Measurements on NiTe2 (P-3m1) find a formation enthalpy of -21 kcal/mol (298 K). melonite (NiTe2) was studied in r²SCAN+rVV10, where its formation energy from the elements equals -0.24 eV atom⁻¹.

Within DFT-r2SCAN, TaOs3 [Pm-3m] is found to have a formation energy from the elements of -0.15 eV atom⁻¹.